With rev-vdW-DF2, we obtain for BN (boron nitride) in #42 a minimum optical phonon frequency ω_min at the Γ point (imaginary modes negative) of 744.5 1/cm.
With PET-OMat-S (machine-learned potential), we obtain for VSi5C6 in #156 a minimum optical phonon frequency ω_min at the Γ point (imaginary modes negative) of 100.9 1/cm.
Calculations on Ni8PdFe2Mn in #47 with MACE-MPA-0 (machine-learned potential) yield a minimum optical phonon frequency ω_min at the Γ point (imaginary modes negative) of 103.1 1/cm.
With SevenNet-0 (machine-learned potential), we obtain for a two-dimensional crystal of ZnCd2Cl6 (biaxial strain ε∥ = +2.4%) a minimum optical phonon frequency ω_min at the Γ point (imaginary modes negative) of 40.67 1/cm.